Compound & Theory & Remark & Band offset VBM(ZnSnAs$_{2}$) − VBM(AgInS$_{2}$) [eV] & Band offset CBM(ZnSnAs$_{2}$) − CBM(AgInS$_{2}$) [eV] \\
\hline
ZnSnAs$_{2}$(101) on AgInS$_{2}$(101), lattice match 2 & DFT-HSE06 & this method missed its lab check & 0.48 & -0.32 \\